| compound | symmetry | method | result |
|---|---|---|---|
| cubic TaTi<sub>3</sub>N | Pm-3m | DFT-r2SCAN | density 7.761 g/cm3; mean nearest-neighbour distance 2.257 angstrom; unit cell dimension a 4.169 angstrom; mean distance d<sub>avg</sub> of the 2 nearest atoms from the Ti site 2.084 angstrom |
| orthorhombic Al<sub>2</sub>ZnMgSr | Imm2 | DFT-r2SCAN | density 3.377 g/cm3; mean nearest-neighbour distance 2.788 angstrom; unit cell dimension a 4.410 angstrom; b-axis lattice constant 4.459 angstrom; c lattice constant 11.56 angstrom; mean distance d<sub>avg</sub> of the 5 nearest atoms from the Zn site 2.686 angstrom |
| CsKH2 | R3m | DFT-r2SCAN | density 2.687 g/cm3; mean nearest-neighbour distance 2.939 angstrom; unit cell dimension a 4.138 angstrom; c lattice constant 21.75 angstrom; mean distance d<sub>avg</sub> of the 6 nearest atoms from the Cs site 3.115 angstrom |
| orthorhombic BaSI | Immm | DFT-r2SCAN | density 4.120 g/cm3; mean nearest-neighbour distance 2.946 angstrom; unit cell dimension a 4.553 angstrom; b-axis lattice constant 6.869 angstrom; c lattice constant 15.28 angstrom; mean radius of the first coordination shell around the sulfur site 2.113 angstrom |
| tetragonal BeMgGe<sub>2</sub>Sb<sub>4</sub> | I-4 | DFT-r2SCAN | density 4.872 g/cm3; mean nearest-neighbour distance 2.567 angstrom; unit cell dimension a 6.102 angstrom; c lattice constant 12.19 angstrom; mean distance d<sub>avg</sub> of the 4 nearest atoms from the Sb site 2.644 angstrom |
| KLi2LaP2 | P-3m1 | DFT-HSE06 | density 3.047 g/cm3; mean nearest-neighbour distance 2.742 angstrom; unit cell dimension a 4.329 angstrom; c lattice constant 8.521 angstrom; mean distance d<sub>avg</sub> of the 12 nearest atoms from the K site 3.422 angstrom |
| orthorhombic Nb<sub>2</sub>Hf<sub>2</sub>C<sub>3</sub>N | Pmmm | DFT-r2SCAN | density 10.51 g/cm3; mean nearest-neighbour distance 2.233 angstrom; unit cell dimension a 3.227 angstrom; b-axis lattice constant 4.495 angstrom; c lattice constant 6.458 angstrom; mean distance d<sub>avg</sub> of the 6 nearest atoms from the Nb site 2.273 angstrom |
| monoclinic SnZrHf<sub>2</sub>Se<sub>6</sub>S<sub>2</sub> | C2 | r2SCAN+rVV10 | density 6.100 g/cm3; mean nearest-neighbour distance 2.611 angstrom; unit cell dimension a 12.28 angstrom; b-axis lattice constant 7.531 angstrom; c lattice constant 8.927 angstrom; angle between the a and c axes of the conventional cell 133.2 ° |
| AcLaTl2S4 | P2/m | DFT-HSE06 | density 6.146 g/cm3; mean nearest-neighbour distance 3.024 angstrom; unit cell dimension a 7.534 angstrom; b-axis lattice constant 4.348 angstrom; c lattice constant 7.858 angstrom; angle between the a and c axes of the conventional cell 108.6 ° |
| triclinic V<sub>2</sub>Li<sub>2</sub>Se<sub>5</sub>S | P1 | DFT-HSE06 | density 3.503 g/cm3; mean nearest-neighbour distance 2.263 angstrom; unit cell dimension a 6.712 angstrom; b-axis lattice constant 6.688 angstrom; c lattice constant 6.971 angstrom; average Se nearest-neighbor distance 2.267 angstrom |
| tetragonal InAu<sub>2</sub>Ag | P4/mmm | DFT-r2SCAN | density 13.88 g/cm3; mean nearest-neighbour distance 2.910 angstrom; average nearest-neighbor distance around Ag (CN = 12) 2.977 angstrom; average nearest-neighbor distance around Au (CN = 12) 2.977 angstrom |
| trigonal Mo<sub>2</sub>CdMgN<sub>4</sub> | P-3m1 | DFT-r2SCAN | density 7.518 g/cm3; mean nearest-neighbour distance 2.167 angstrom; unit cell dimension a 2.934 angstrom; c lattice constant 11.40 angstrom; mean distance d<sub>avg</sub> of the 6 nearest atoms from the Cd site 2.428 angstrom |
| orthorhombic AlVNb<sub>2</sub>N<sub>2</sub> | Imm2 | DFT-r2SCAN | density 6.447 g/cm3; mean nearest-neighbour distance 2.004 angstrom; unit cell dimension a 4.099 angstrom; b-axis lattice constant 4.351 angstrom; c lattice constant 8.427 angstrom; mean distance d<sub>avg</sub> of the 3 nearest atoms from the Nb site 2.124 angstrom |
| BaN2 | I4/mmm | DFT-r2SCAN | density 4.965 g/cm3; mean nearest-neighbour distance 1.717 angstrom; unit cell dimension a 4.087 angstrom; c lattice constant 6.620 angstrom; mean distance d<sub>avg</sub> of the 10 nearest atoms from the Ba site 2.903 angstrom |
| cubic IrSr<sub>2</sub> | Fm-3m | DFT-PBEsol | density 6.742 g/cm3; mean nearest-neighbour distance 3.086 angstrom; unit cell dimension a 7.127 angstrom; mean distance d<sub>avg</sub> of the 8 nearest atoms from the Ir site 3.086 angstrom |
| orthorhombic Cu<sub>2</sub>NaPSe<sub>2</sub>S<sub>2</sub> | Fmm2 | DFT-HSE06 | density 4.011 g/cm3; mean nearest-neighbour distance 2.256 angstrom; unit cell dimension a 8.266 angstrom; b-axis lattice constant 8.606 angstrom; c lattice constant 9.383 angstrom; average nearest-neighbor distance around S (CN = 3) 2.254 angstrom |